Simulation summary

## TaN in P-6m2, structure type WC, [0001] tensile test at a constant 8 GPa confining pressure, otherwise relaxed, stress and strain zeroed after hydrostatic loading
DFT-r2SCAN results
remark: past the first instability in r2SCAN
volume change at 32.5% tensile strain: 26.1 %
volume change at 35% tensile strain: 28.1 %
volume change at 37.5% tensile strain: 29.5 %

## amorphous In-Ga-Zn oxide (In:Ga:Zn = 2:2:1), Zn atom (bonded to 4 O at 1.92 to 2.01 Å), defect-free, quenched sample 7
LAK on r2SCAN geometries results
remark: such values missed their lab check; a learned potential made the glass; the sign means little, as η is near 1
⁶⁷Zn quadrupole coupling C_Q (eQV_zz/h): -20.0 MHz

## clean W(110), one impact of a neutral 5 eV F atom, 0° off normal, aimed 0.1 Å from the uppermost W, initial line of flight 0.10 Å from top W and 1.48 Å from W at depth 2.1 Å, T_sub = 0 K, at the time step with the largest force on the projectile
r2SCAN+rVV10 on r2SCAN geometries results
remark: not checked against measurements; one trajectory, not a mean
potential energy relative to the slab at rest and the projectile at infinity: 4.58 eV

## (010) surface of m-phase (P21/c) Hf0.5Zr0.5O2, with water at a chemical potential of -1.5 eV from a free molecule's energy at 0 K, lowest termination found
r2SCAN+rVV10 results
remark: not checked against measurements
water coverage: 7.5 H2O per nm²